First-principles data

HSE06 run on Cl in place of O in a stack of (001) monoclinic HfO2 between (001) TaC electrodes, distance to the outermost electrode plane 2.3 Å, interface 1, neighbours: 2 Hf, 1 Ta, sheet density 7.5×10¹³ cm⁻² (remark: one site in one model; not checked against measurements) finished: E_f(EF,electrode) relative to molecular Cl2 and molecular O2 = 3.45 eV
PBEsol run on interstitial oxygen in a monoclinic ZrO2(010) stack between TiN(001) electrodes, interface 1, 4.1 Å on the electrode side, density per area 9.2×10¹³ cm⁻² (remark: one site in one model; the defect moves or rebonds away from this site; only metastable here; not checked against measurements) finished: formation energy at the Fermi energy of the electrode, using the O2 molecule as the chemical potential reference = 1.34 eV
r2SCAN run on interstitial O in a stack of amorphous HfO2 between Pt(111) electrodes, 9.3 Å from the electrode's outer plane at interface 2, in the amorphous HfO2, 9.9×10¹³ per cm² (remark: one site in one model; the defect moves or rebonds away from this site; includes another atom's leaving its site; includes a wider rearrangement of the stack; only one void was searched; not checked against measurements) finished: formation energy at the Fermi energy of the electrode, using the O2 molecule as the chemical potential reference = -0.80 eV
HSE06 run on F substituting for O in an orthorhombic Hf0.5Zr0.5O2 stack between TiN(111) electrodes with 5.6 nm⁻² excess O, in o-Hf0.5Zr0.5O2, 3.8 Å from the electrode surface plane at interface 1, 2 Hf + 1 Zr site coordination, areal density 6.3×10¹³ cm⁻² (remark: one site in one model; run without spin; not checked against measurements) finished: E_f(EF,electrode) relative to molecular F2 and molecular O2 = 1.21 eV
r2SCAN run on interstitial O in a stack of monoclinic HfO2(010) between TiN(001) electrodes with 3.7 extra O per nm², interface 1, 2.3 Å on the electrode side, density per area 9.4×10¹³ cm⁻² (remark: one site in one model; the defect moves or rebonds away from this site; not checked against measurements) finished: formation energy at the Fermi energy of the electrode, using the O2 molecule as the chemical potential reference = 0.92 eV
r2SCAN run on an O vacancy in a stack of amorphous HfO2 and amorphous SiO2 between TiN(001) electrodes with 1.7 more O per nm², 6.5 Å from the electrode's outer plane at interface 2 (with the amorphous SiO2), in the amorphous SiO2, at a site bonded to 2 Si, 8.6×10¹³ per cm² (remark: one site in one model; includes a wider rearrangement of the stack; not checked against measurements) finished: formation energy at the Fermi energy of the electrode, using the O2 molecule as the chemical potential reference = 5.42 eV, energy to transfer this site's O into an inner interstitial site of the electrode (negative if energetically favourable) = 6.95 eV, gettering energy of this site's O at pre-existing N vacancies in the electrode (negative = favorable) = 0.84 eV, reaction energy for moving this site's oxygen atom to the nearer interface (negative = exothermic) = 2.87 eV
HSE06 run on V_O in a Ti3AlC(001)-electrode stack of amorphous HfO2, 3-fold Hf-coordinated site in a-HfO2, 3.6 Å from the electrode's outermost plane at interface 2, 7.2×10¹³ cm⁻² (remark: one site in one model; includes a false magnetism of the electrode; far spins add noise; not checked against measurements) finished: formation energy at the Fermi energy of the electrode, using the O2 molecule as the chemical potential reference = 6.58 eV, energy to transfer this site's O into an inner interstitial site of the electrode (negative if energetically favourable) = 2.36 eV, gettering energy of this site's O at pre-existing C vacancies in the electrode (negative = favorable) = 1.00 eV, reaction energy for moving this site's oxygen atom to the nearer interface (negative = exothermic) = 1.29 eV
r2SCAN run on interstitial H in a TaN(001)/a-HfO2/TaN(001) stack with an excess of 4.8 O per nm², 9.6 Å from the electrode's outer plane at interface 1, in the amorphous HfO2, 8.0×10¹³ per cm² (remark: one site in one model; includes a wider rearrangement of the stack; only one void was searched; not checked against measurements) finished: formation energy at the Fermi energy of the electrode, using the H2 molecule as the chemical potential reference = -0.23 eV
r2SCAN run on O interstitial in a W(110)/monoclinic HfO2(010)/W(110) stack, interface 2, 10.2 Å between the defect and the outermost electrode plane, in m-phase HfO2, 9.4·10¹³ cm⁻² (remark: one site in one model; a lone defect's would differ; only one void was searched; not checked against measurements) finished: formation energy at the Fermi energy of the electrode, using the O2 molecule as the chemical potential reference = -1.65 eV
r2SCAN run on C substituting for O in a stack of amorphous SiO2 sandwiched between Ru(0001) electrodes, with 1.1 nm⁻² of excess O, distance to the outermost electrode plane 1.1 Å, interface 1, neighbours: 1 Ru, 1 Si, sheet density 10.5×10¹³ cm⁻² (remark: one site in one model; the defect moves or rebonds away from this site; not checked against measurements) finished: E^f(EF = EF,electrode) with atomic chemical potentials μ from graphite and molecular O2 = 3.43 eV
r2SCAN run on W on Hf's site in a stack of orthorhombic Hf0.5Zr0.5O2 between W(001) electrodes, 1.7 Å from the electrode's outer plane at interface 1, at a site bonded to 6 O, 7.5×10¹³ per cm² (remark: one site in one model; the defect moves or rebonds away from this site; includes another atom's leaving its site; not checked against measurements) finished: formation energy at the electrode's Fermi level (against bcc W and hcp Hf) = 2.61 eV
LAK run on single missing O atom in a stack of amorphous Al2O3 between two TiN(001) electrodes with 5.2 further O atoms per nm², 4-fold Al-coordinated site in a-Al2O3, 7.7 Å from the electrode's outermost plane at interface 2, 8.6×10¹³ cm⁻² (remark: one site in one model; only metastable here; includes a wider rearrangement of the stack; a lone defect's would differ; not checked against measurements) finished: formation energy at the Fermi energy of the electrode, using the O2 molecule as the chemical potential reference = 4.56 eV, energy to transfer this site's O into an inner interstitial site of the electrode (negative if energetically favourable) = 6.27 eV, gettering energy of this site's O at pre-existing N vacancies in the electrode (negative = favorable) = -0.18 eV